Computed values

amorphous InGaZnO4 of low density (5.24 g/cm³), interstitial H (charge 0; as H on metal; nearest metals Zn at 1.8 Å, In at 2.4 Å, Zn at 2.6 Å, In at 2.7 Å and Zn at 2.8 Å) by LAK on r2SCAN geometries (remark: not checked against measurements; a learned potential made the glass; the structure isn't a minimum in HSE06; this form is never the stable one in HSE06) → rms EPR linewidth ΔB_rms (whole pattern, In, Ga and H hyperfine structure) 19.7 mT, rms EPR linewidth ΔB_rms (whole pattern, In, Ga and H hyperfine structure, top-contributing nucleus left out) 13.4 mT, spin delocalization (participation ratio, fraction of the ~170-atom cell) 0.038
formation of WF4 and CO2 from WOF4 and CO by gas-phase O-atom transfer by CCSD(T)//ωB97X-D3(BJ) (remark: the same calculation in ωB97M-V missed its lab check on activation energies; part of the path wasn't followed, so the barrier may be higher; a far lower saddle may exist; its basis overbinds saddles with such heavy atoms, so the barrier is probably too low) → enthalpy of activation at 298 K measured from the separated reactants along the singlet path 183.7 kJ mol⁻¹
LaCu2 [P6/mmm], r2SCAN structure by LAK → specific Sharvin conductance, (0001) plane 0.504 ×10¹⁵ S/m², specific Sharvin conductance, (10-10) plane 0.686 ×10¹⁵ S/m², specific Sharvin conductance, (11-20) plane 0.710 ×10¹⁵ S/m², specific Sharvin conductance, (10-11) plane 0.642 ×10¹⁵ S/m²
hfac* + HCOOH* → Hhfac* + HCOO* on Rh(111), Hhfac: hexafluoroacetylacetone (enol), hfac: hexafluoroacetylacetonate by rev-vdW-DF2 (remark: not checked against measurements) → reaction energy E_rxn, non-interacting separate adsorbates -0.55 eV
two-atom system of uncharged Si and Ti in free space, minimum-energy electronic state among those found by scalar-relativistic r2SCAN → HOMO energy at 0.15 Å -5.30 eV, HOMO energy at 0.2 Å -4.76 eV, HOMO energy at 0.25 Å -4.18 eV, HOMO energy at 0.3 Å -3.77 eV, HOMO energy at 0.35 Å -3.02 eV, HOMO energy at 0.4 Å -3.38 eV
single Mo impurity atom in glassy SiOₓ with x = 1.5, charge state 0, averaged over cells by HSE06 on r2SCAN geometries (remark: not checked against measurements; the glass is a bond-switching model; an electronic state is unsure) → barrier for 10 Å migration out of its deepest site 4.16 eV
K single atom on pristine GaS monolayer, free-standing by r2SCAN+rVV10 (remark: this method missed its lab check) → E_sheet + E_free atom − E_sheet+atom at the most stable site 1.27 eV, energy at the penetration transition state, referenced to the free atom 2.84 eV, energy at the most stable site relative to bulk K -0.35 eV, formation energy of the pass-through transition state, referenced to bulk K 3.76 eV
glassy Ga2O3, reaction Ga-O + H2O → Ga-OH + H-O of one molecule with one Ga-O bond, at one 1.79 Å bond picked for a low product, with the attacked Ga bonded to 4 O, and the leaving O to 2 Ga at an angle of 103° to the bond, at the transition state by r2SCAN+rVV10 (remark: a learned potential made the glass; other bonds change too; the attacked bond doesn't fully break) → Bader charge on the attacked Ga atom 1.99 e, net atomic charge of the leaving O from Bader analysis -1.26 e, atoms-in-molecules (AIM) net charge of the molecule's oxygen -1.27 e, QTAIM charge of the transferred H atom 0.61 e
interstitial H near the interface of SiO2 on Si(001) under 1.5% biaxial tension, 5.5 Å deep in the amorphous SiO2 measured from interface #1, number of bonds: 1 to O for charge +1 e, 1 to Si for charge -1 e by HISS (remark: one site in one model; the same calculation in HSE06 missed its lab check) → effective Hubbard correlation energy U of the defect at charge 0 -1.37 eV
amorphous InGaZnO_x (In/Ga/Zn molar ratio 4/2/3), O atom (bonded to 1 In, 1 Ga and 1 Zn at 1.81 to 2.05 Å), sample 6, generated by quenching, no defect introduced by HSE06 on r2SCAN geometries (remark: such values missed their lab check; a learned potential made the glass) → C_Q (e²qQ/h) of ¹⁷O 5.15 MHz
gas-phase dissociative ionization e⁻ + Mo(CO)3(CNMe) → Mo(CO)2(CNMe) + CO⁺ + 2 e⁻, CNMe: methyl isocyanide by PBE0-D3(BJ)//ωB97X-D3(BJ) (remark: not checked against measurements) → thermodynamic energy threshold E_thr at 0 K 15.91 eV
an O vacancy with added H near the interface of amorphous HfO2 on amorphous InGa3Zn2O8, 2.0 Å into the amorphous HfO2 from interface 1 by DFT-HSE06 (remark: one site in one model; not checked against measurements) → energy released on binding a free H atom, with the defect in charge state +1 both before and after 3.45 eV
reaction Ir(cod)* → Ir(cyclo[CCH2CH2CHCHCH2CH2CH])* + H* on Si-terminated IrSi(011) (axes b < a < c), cod: 1,5-cyclooctadiene by harmonic transition-state theory on rev-vdW-DF2 (remark: this method missed its lab check on barriers) → log₁₀ of the forward rate constant k_f (s⁻¹) at 200 °C -0.9, log₁₀ of the forward rate constant k_f (s⁻¹) at 300 °C 1.4, log₁₀ of the forward rate constant k_f (s⁻¹) at 400 °C 3.1, log10 k_b (s⁻¹ per site, unit coverages) at 300 °C 3.3
H interstitial near the interfaces of a HfO2/SiO2/Si(001) gate stack, 0.7 Å into Si from interface 1, upper Si(001)/SiO2 interface, 2 Si bonds at q = +1, 1 Si bonds at q = -1 by DFT-HSE06 (remark: one site in one model; this method missed its lab check) → +1/-1 trap level above the silicon valence band edge 0.92 eV, distance of the (+1/-1) trap level below E_C of Si 0.21 eV, +1/-1 trap level above the valence band edge of amorphous SiO2 4.87 eV, depth of the (+1/-1) defect level below the conduction band edge of amorphous SiO2 2.60 eV, +1/-1 trap level above the valence band edge of amorphous HfO2 4.12 eV, depth of the (+1/-1) defect level below the conduction band edge of amorphous HfO2 1.44 eV
gaseous MoF2Cl⁻, quintet, anion of: chlorodifluoromolybdenum by ωB97X-D3(BJ) → Mo(center)–F(ligand) distance 1.978 Å, Mo–Cl separation 2.409 Å, θ_min(Cl–Mo–F) 135 deg, maximum Cl-Mo-F angle 136 deg, F–Mo–F angle 89 deg
Mg1 O1, Vac_O-Vac_O, most stable geometry for each charge state by DFT-r2SCAN (remark: the supercell may bias an open shell's anisotropy; not checked against measurements) → minimum dE_f/dε over defect orientations for biaxial tensile strain in the (001) plane, q = +1, E_F at the VBM -73 meV/%, maximum dE_f/dε over defect orientations for biaxial tensile strain in the (001) plane, q = +1, E_F at the VBM -56 meV/%, minimum ∂E_form/∂ε over orientations, uniaxial tension along [110] with lateral relaxation, charge state +1, Fermi level at E_v -34 meV/%, upper limit over orientations of the formation energy vs. tensile strain slope, uniaxial stress along [110], charge +1, Fermi energy at the valence band edge -21 meV/%
amorphous In_3Ga_2Zn_1O_x by DFT-HSE06 (remark: a learned potential made the glass; this method's gaps are too narrow, to judge by measurements; larger cells give narrower gaps) → calculated gap measured between the tail states 2.41 eV
amorphous Si3N4 with 4.3 NH2 and 4.3 NH per nm², reaction N-H* + MoO2Cl2 → N-MoO2Cl* + HCl at a full inhibitor layer of butyltrihydroxysilane (bound by Si(nBu)(OH)3 + NH2* → SiC4H11O3* + NH3; 3.4 per nm²), 1.16 nm² cell, gas at 10 Pa by transition-state theory on r2SCAN+rVV10 (remark: not checked against measurements; an unconfirmed saddle; its edge-sharing tetrahedra may be unusually reactive; one patch of a glass that a learned potential made; the slab has a lower form; with estimated vibrations) → base-10 logarithm of the Arrhenius A factor for reaction from the adsorbed precursor state in s⁻¹ at 400 °C 13.2, log10 of the rate constant from the adsorbed state in s⁻¹ at 400 °C -3.5
Mo1 Si2 [I4/mmm], freestanding (101) thin film (t = 0.59 nm), 6 atomic layers, Si termination top and bottom, bulk-truncated d_12(Si–Mo) = 0.99 Å, ordered F adatoms (7.4 nm⁻²) on the top face only, 300 K, I ∥ [1-1-1] by DFT-r2SCAN (remark: not checked against measurements) → ballistic conductance normalised to width 2.80 G₀/nm, ballistic electrical conductance divided by cross-section area 0.366 ×10¹⁵ S/m², ballistic conductance per area normalized to the bulk value 2.70, fraction of bulk conductivity at the same constant scattering time 1.57, ballistic conductance relative to the clean film along the same crystal direction 0.605
rhombohedral YOF [R-3m], Si_O defect, atoms exchanged with reservoirs of the pure elements by rev-vdW-DF2 with HSE06 band edges (remark: an unsure finite-size correction; not checked against measurements) → defect formation energy at mid-gap 8.78 eV, thermodynamically stable charge state at E_F = E_VBM + E_g/2 6 e
ordered In0.125Al0.875N [Cm], P_Al defect, ordered alloy, Wyckoff position 2a, coordinated by 4 N at an average distance of 1.91 Å, chemical potentials referenced to the elemental phases by r2SCAN with HSE06 band edges (remark: not checked against measurements) → defect formation energy at mid-gap 2.96 eV, thermodynamically stable charge state at E_F = E_VBM + E_g/2 2 e
wurtzite Al0.75Sc0.25N with 8.33% Gd on the cation sublattice, unstressed, disorder represented by a single Al32Sc12Gd4N48 quasirandom cell by DFT-PBEsol → open-circuit LA velocity along c, v_L^D 7.99 km s⁻¹
TiN(001)/m-ZrO2(010)/TiN(001) (+5.5 O/nm²), Ti atom (bonded to 1 O at 1.93 Å and 5 N at 2.06 to 2.24 Å; in the electrode's outer plane) in a stack by r2SCAN ΔSCF (remark: atoms' shifts narrowly missed their lab check; one small model of the interface) → Ti 2p3/2 core-electron binding energy (CEBE) from the Fermi level, with one-line calibration to experiment 455.93 eV, ΔBE (Ti 2p, vs. electrode-interior mean) 0.89 eV
amorphous InGaZnO_x (In/Ga/Zn molar ratio 1/1/2), nearest metal to an H on metal at an O vacancy holding one H (charge -1; with two electrons trapped on metals) by LAK ΔSCF on r2SCAN geometries (remark: not checked against measurements; a learned potential made the glass; without the cell's charged background, about 0.2 eV higher per unit of positive charge; most sites may ionize in a larger cell; some sites include a lasting rearrangement of the glass; most sites are probably less stable than at charge +1) → average Ga 2p chemical shift at 5 gallium sites from the mean gallium binding energy in the defect-free film -0.10 eV, minimum Ga 2p core-level shift (CLS) across 5 Ga sites, referenced to the mean Ga binding energy in the defect-free film -0.29 eV, maximum ΔE_B(Ga 2p) over 5 Ga-occupied sites, referenced to the mean for Ga in the defect-free film 0.33 eV
an O vacancy holding one H in amorphous In-Ga-Zn oxide (In:Ga:Zn = 2:1:1), charge +1, with H bonded to Zn at 1.74 Å, In at 1.94 Å, In at 2.41 Å, and 2.76 Å from the nearest O by DFT-r2SCAN (remark: a learned potential made the glass; this method's wavenumbers just missed their lab check) → top harmonic frequency among the H vibrations 1305 1/cm, Bader charge of H -0.49 e
Ru(0001) slab with H adatoms in threefold fcc sites at full monolayer coverage, F atom (in ClF; bonded to Cl) of reacted ClF3 (split into ClF2 (on Ru) and F (on Ru)), adsorbed at an areal density of 0.99/nm² by r2SCAN ΔSCF on r2SCAN+rVV10 geometries (remark: not checked against measurements; other products may be lower) → chemical shift ΔE_b of the F 1s photoelectron line against its mean position for the different Cl-bonded F atoms in ClF3 vapour, on adding the substrate's work function before adsorption -4.94 eV, initial-state part of the F 1s shift (relative to F bonded to Cl in gaseous ClF3, the mean over its unlike such atoms, after adding the adsorbate-free surface's work function) -1.47 eV, final-state (screening) part of the F 1s shift (relative to F bonded to Cl in gaseous ClF3, the mean over its unlike such atoms, after adding the adsorbate-free surface's work function) -3.47 eV
amorphous Al2O3 on an amorphous SiO2 substrate, Al atom (bonded to 3 O at 1.79 to 1.88 Å and 1 Al at 2.60 Å; 1.5 Å from the defect's centre; 4.3 Å into the amorphous Al2O3 from the interface) at an O vacancy (charge -2; 4.4 Å into the amorphous Al2O3 from the interface) in a stack by r2SCAN ΔSCF on HSE06 geometries (remark: atoms' shifts narrowly missed their lab check; one small model of the interface; includes a wider rearrangement of the stack; the frozen core made Al's shifts 12% off in test molecules) → defect-induced shift in the Al 2p binding energy of the same atom -1.42 eV
non-crystalline In2O3, In atom (neighbours O at 2.06, 2.11, 2.14 and 2.17 Å; H at 1.88 Å; nearest metal In at 3.17 Å; 1.88 Å from the defect) at an O vacancy holding two H (charge +2; as one H on metal and a hydroxyl; the missing O was bonded to 4 In; nearest metals In at 2.1 Å, In at 2.5 Å, In at 2.8 Å, In at 2.9 Å and In at 3.5 Å) by r2SCAN ΔSCF (remark: not checked against measurements; a learned potential made the glass; without the cell's charged background, about 0.2 eV higher per unit of positive charge) → In 3d core-level binding energy shift relative to the In average in the defect-free film 0.33 eV
Al3 Ti1 [I4/mmm], Si_Al defect, Al(4d) site in the D0_22 phase by RPBE + defect scattering theory (remark: not checked against measurements) → average residual resistivity per at.% over crystal directions, dilute limit 1.34 μΩ cm per at.%
electron-induced dipolar dissociation of gaseous BCl3(OH2) into Cl⁻ and BCl2(OH2)⁺ by r2SCAN-D4//ωB97X-D3(BJ) (remark: not checked against measurements) → thermodynamic energy threshold E_thr at 0 K 7.05 eV
bare Ag(111) surface, ordered monolayer of the thiol C10H5F17S (R-SH → RS* + ½ H2, R = 1H,1H,2H,2H-perfluorodecyl) by r2SCAN+rVV10 on rev-vdW-DF2 geometries (remark: this kind of calculation missed its lab check; without the metal adatoms that real thiolates bind) → packing density with the lowest energy per molecule among 2.32, 2.78 and 3.47 2.78 molecules/nm²
O interstitial in amorphous In-Ga-O (In:Ga = 1:5), charge state -1, O–Ga bond lengths 1.87, 1.94 and 2.00 Å by DFT-r2SCAN (remark: a learned potential made the glass; a lower form of another sort isn't counted) → AIM charge q(O) of that atom -1.32 e